r2SCAN+rVV10 gives the ligand transfer F* + Si(CH3)4 → CH3* + SiF(CH3)3, which hands CH3 to a top Zn atom (originally bonded to 5 F) on (110) surface of ZnF2 (1.65 nm² cell) (remark: not checked against measurements) an adsorption energy E_ads prior to reaction, with negative values for exothermic adsorption of -1.01 eV, a reaction energy from the separated reactants to the separated products of 0.58 eV, an energy change from the separated reactants to the products as adsorbed, desorption not included of -0.56 eV and a reaction energy of the product desorption step of 1.14 eV.